First-principles data

According to DFT-LDA, PtP2SnSe6 [C2, monoclinic] (uniaxial [001] strain of +1%, laterally clamped) has a theoretical Eg^dir of 0.712 eV.

At the DFT-LDA level, SnSiP2 [R3m, rhombohedral] shows a theoretical Eg^dir of 1.117 eV.

According to HSE06@PBE, MgZnSi2As4 [I-4, tetragonal] (-3.6% axial strain in the [110] direction) has a theoretical Eg^dir of 1.750 eV.

At the PBE0@PBE level, In2AlAs3 [Imm2, orthorhombic] (in the unit cell of In2AlP3) shows a theoretical Eg^dir of 2.308 eV.

At the DFT (r2SCAN) level, Mg3Zn3Ga4N8 [C2, monoclinic] shows a theoretical Eg^dir of 1.495 eV.

According to DFT-LDA, PbSnO2 [P4/nmm, tetragonal] (+1.6% biaxial strain in (001), no Poisson relaxation) has a theoretical Eg^dir of 1.607 eV.

At the optB88-vdW level, LiCH3O3 [Pna21] (-1% biaxial strain in the (001) plane) shows a theoretical Eg^dir of 5.237 eV.

According to LAK, IrSb3 [Im-3, cubic] has a theoretical Eg^dir of 0.300 eV.